First-principles data

According to vdW-DF-cx, ordered BaGaTa0.5Nb0.5O5 [P-1, triclinic] (remark: doubtful: it includes the strain energy of another functional's geometry) has an enthalpy of mixing ΔH_mix from the C2/c end members BaGaTaO5 and BaGaNbO5 of -2.506 meV/atom.